At the a mean-field microkinetic model on rev-vdW-DF2 (worse than guessing on published processes) level, thermal ALD of Mo on Mo(110) from Mo((CH3)3CN)2Cl2, then NH3, then H2 (doses: 10 Pa for 2 s then 100 Pa for 10 s then 100 Pa for 10 s, with 5 s purges) (remark: this model missed its lab check; the model has no sink for the precursor's carbon, so any that stays limits growth; no growth of Mo, with solid C favoured; that may be false, as this functional puts deposition too far uphill) shows a net areal density of Mo atoms added per cycle at 100 °C of 0.00 atoms/nm².

At the a mean-field microkinetic model on rev-vdW-DF2 (worse than guessing on published processes) level, thermal ALD of Mo3Si on Si-terminated Mo3Si(110) from MoI4, then Si3H8 (doses: 10 Pa for 2 s then 100 Pa for 10 s, with 5 s purges) (remark: this model missed its lab check; growth from the precursor alone may be false; some by-products' volatility is assumed; by-products leave only because the model's crowding weakens their binding; unlimited, CVD-like growth from an endless supply of gas, off the film's composition, with solid MoI2 favoured) shows a net areal density of Mo atoms added per cycle at 300 °C of 320 atoms/nm² and a net areal density of Si atoms added per cycle at 300 °C of 630 atoms/nm².

According to a mean-field microkinetic model on RPBE//rev-vdW-DF2 (worse than guessing on published processes), thermal ALD of MoSi2 on Si-terminated tetragonal MoSi2(112) from MoF5, then Si3H8 (doses: 10 Pa for 2 s then 100 Pa for 10 s, with 5 s purges) (remark: this model missed its lab check; growth from the precursor alone may be false; saturation is unsure, as dense layers rebuild the surface; no growth of MoSi2; that may be false, as this functional puts deposition too far uphill; not yet steady) has a net areal density of Mo atoms added per cycle at 200 °C of 0.00 atoms/nm² and a net areal density of Si atoms added per cycle at 200 °C of -0.026 atoms/nm².